- La2Au6Ge3 (P-62m): DFT-r2SCAN theoretical VBM–CBM gap 0.0 eV